a-SiO2 with 4.1 F atoms/nm², etch step (*O)2SiF2 + CF3(g) → (*O)SiF2(CF3) + *O• (CF3• breaking the Si-O back bond, from the Si side), 1.45 nm² cell, site where one silicon atom initially has bonds of 1.56 and 1.58 Å to fluorine and 1.60 and 1.61 Å to oxygen and loses the 1.61 Å bond by r2SCAN+rVV10 (remark: one patch of a glass that a learned potential made; one site of one small amorphous model; the surface is metastable, as it has a lower form) -> change in zero-point energy from the adsorbed reactant to the transition state -0.05 eV, ΔZPE (separated reactants → TS) -0.03 eV, zero-point energy term in the adsorption energy of the pre-reaction complex 0.03 eV, ΔZPE of reaction, from isolated reactants to product -0.01 eV
otherwise H-passivated Si(110) surface, reaction SiH2Cl* + H* → SiH2* + HCl(g) (elimination from an adsorbed fragment; the group's Cl leaves with the other site's H, and its Si atom bonds to that site) at two bonded surface atoms (Si-SiH2Cl and Si-H), cell cross-section 1.25 nm² parallel to the surface by r2SCAN+rVV10 -> ZPE contribution to the activation energy -0.11 eV, ZPE(separated products) − ZPE(initial state) -0.09 eV
clean Si(001)-2×1, reaction NH3(g) → NH2* + H* (dissociative adsorption; NH2 goes to the Si atom and H to the Ge atom) at neighbouring atoms of two dimers in one row (bare Si and bare Ge), 2.36 nm² cell by r2SCAN+rVV10 (remark: the adsorbed state is at another site) -> difference in zero-point energy between the transition state and the adsorbed state -0.20 eV, ZPE shift of the initial-state adsorption energy (before reaction) 0.15 eV